{"compound": "orthorhombic TiRhPtCu", "space_group": "Pmmm", "method": "PET-OMat-S (machine-learned potential)", "lowest optical phonon at the zone centre (negative if imaginary) [cm⁻¹]": 122.3}
{"compound": "monoclinic Ga2Al4P3As3", "space_group": "Pm", "method": "LDA", "hole mass (harmonic mean over directions) [m_e]": 0.227}
{"compound": "trigonal Pt2Co5Ni3", "space_group": "P3m1", "method": "PBEsol", "density of states within about 0.2 eV of the Fermi level [states/eV per atom]": 1.072, "spin polarisation near the Fermi level [%]": -69.03, "largest spin moment on one atom [μB]": 1.837}
{"compound": "rhombohedral MgHg5Te6", "space_group": "R32", "method": "PBEsol", "formation energy [eV/atom]": -0.16}
{"compound": "rhombohedral InGaCrAlO6", "space_group": "R3", "system": "parallel spin configuration", "method": "PBEsol+U", "largest spin moment on one atom [μB]": 2.898}
{"compound": "MgLa2CoAu", "space_group": "P4/mmm", "method": "HSE06", "remark": "doubtful: it includes the strain energy of another functional's geometry", "formation energy [eV/atom]": -0.18}
{"compound": "Ga5N2P2As", "space_group": "Imm2", "method": "MACE-MPA-0 (machine-learned potential)", "formation energy [eV/atom]": -0.28}
{"compound": "tetragonal Sc2Pd2Pb", "space_group": "P4/mbm", "system": "-3% (110) biaxial strain", "method": "PBEsol", "volume [Å³/atom]": 18.4}
{"compound": "hexagonal ZrRuSi", "space_group": "P-62m", "method": "MS-B86bl", "density of states within about 0.2 eV of the Fermi level [states/eV per atom]": 0.449}
{"compound": "tetragonal Cs2TeCl4Br2", "space_group": "I4/mmm", "method": "PET-OMAD-S (machine-learned potential)", "volume [Å³/atom]": 33.0}
{"compound": "hexagonal KCdGeO3F", "space_group": "P-6m2", "method": "LDA", "remark": "doubtful: it includes the strain energy of another functional's geometry", "formation energy [eV/atom]": -1.57}
{"compound": "tetragonal MgBeZn2Se4", "space_group": "I-42m", "method": "N12-SX", "calculated band gap [eV]": 3.28}
{"compound": "Pd7Pb", "space_group": "Fm-3m", "system": "at 2 GPa", "method": "PBEsol", "density of states within about 0.2 eV of the Fermi level [states/eV per atom]": 1.252}
{"compound": "monoclinic Ta8NbV5", "space_group": "Pm", "system": "-2% [100] uniaxial strain", "method": "r2SCAN", "density of states within about 0.4 eV of the Fermi level [states/eV per atom]": 1.400, "energy relative to the unstrained cell [meV/atom]": 2.069, "uniaxial stress, positive in tension [GPa]": -1.988}
{"compound": "Zr6CuSn", "space_group": "Pm-3", "system": "+2% uniaxial strain along [111]", "method": "PBEsol", "density of states within about 0.2 eV of the Fermi level [states/eV per atom]": 0.696, "energy relative to the unstrained cell [meV/atom]": 2.775, "uniaxial stress, positive in tension [GPa]": 2.358}
{"compound": "trigonal VPt4Si5", "space_group": "P3m1", "system": "+0.8% (0001) biaxial strain", "method": "PET-OMat-S (machine-learned potential)", "volume [Å³/atom]": 16.6}
{"compound": "Hf3ZrS3Se5", "space_group": "Cm", "method": "r2SCAN+D3(BJ)", "volume [Å³/atom]": 24.1}
{"compound": "trigonal NbRe2Se2Te4", "space_group": "P3m1", "method": "HSE06", "remark": "doubtful: it includes the strain energy of another functional's geometry", "formation energy [eV/atom]": -0.25}
{"compound": "D022 NbPd3", "space_group": "I4/mmm", "system": "+1.5% (110) biaxial strain", "method": "PBEsol+DMFT", "largest lasting moment of a d shell in the paramagnet [μB]": 0.171, "largest instantaneous moment of a d shell [μB]": 1.778, "mass enhancement of the quasiparticles": 1.156}
{"compound": "B2 zinc(II) oxide", "method": "LDA", "density of states within about 0.2 eV of the Fermi level [states/eV per atom]": 0.262, "mean Fermi velocity [10⁵ m/s]": 1.477}
{"compound": "C3H5NTe2", "space_group": "P-1", "system": "at 1 GPa", "method": "rVV10", "electron effective mass [m_e]": 1.00}
{"compound": "trigonal NaLiV2S4", "space_group": "P-3m1", "system": "cell parameters taken from NaLiTa2S4", "method": "PBEsol", "shear modulus (Hill average) [GPa]": 45.19, "Young's modulus (Hill average) [GPa]": 107.7, "elastic constant C11 [GPa]": 139.8, "elastic constant C12 [GPa]": 32.54, "elastic constant C13 [GPa]": 17.50}
{"compound": "tetragonal TaNb2Si2", "space_group": "P4/mbm", "system": "+1.6% (110) biaxial strain", "method": "LDA", "density of states within about 0.2 eV of the Fermi level [states/eV per atom]": 0.628}
{"compound": "orthorhombic CaCoIn", "space_group": "Pnma", "system": "cell parameters taken from CaRhIn", "method": "MACE-MPA-0 (machine-learned potential)", "bulk modulus [GPa]": 40}
{"compound": "trigonal Al2TeO6", "space_group": "P-31m", "method": "PBEsol", "formation energy [eV/atom]": -2.20}
{"compound": "hexagonal TiW2", "space_group": "P63/mmc", "method": "EAM (force field)", "elastic constant C44 [GPa]": 62.43, "Poisson's ratio (Hill average)": 0.318, "longitudinal speed of sound in a polycrystal [km/s]": 4.631, "transverse speed of sound in a polycrystal [km/s]": 2.393, "elastic Debye temperature [K]": 303.3}
{"compound": "cubic Pb4SO3", "space_group": "P-43m", "method": "revTPSS", "formation energy [eV/atom]": -0.72}
{"compound": "monoclinic potassium tetrachloroplumbate(II) (K2PbCl4)", "space_group": "C2/m", "system": "-0.8% (001) biaxial strain", "method": "PET-OMAD-S (machine-learned potential)", "volume [Å³/atom]": 30.4}
{"compound": "tetragonal V2Pb", "space_group": "I4/mmm", "method": "vdW-DF-C09", "density of states within about 0.2 eV of the Fermi level [states/eV per atom]": 0.679, "mean Fermi velocity [10⁵ m/s]": 3.067}
{"compound": "rhombohedral LiSc2BiO6", "space_group": "R3", "system": "-2.25% biaxial (0001) strain at constant perpendicular cell length", "method": "HSE06", "remark": "doubtful: two programs disagree under PBEsol", "energy relative to the unstrained cell [meV/atom]": 13.77}
{"compound": "tetragonal Na2HCl", "space_group": "P4/mmm", "method": "PBEsol", "volume [Å³/atom]": 19.3}
{"compound": "cubic TaRu2In", "space_group": "Fm-3m", "system": "+6.75% [110]/[001] shear strain", "method": "PBEsol", "calculated band gap [eV]": 0.00}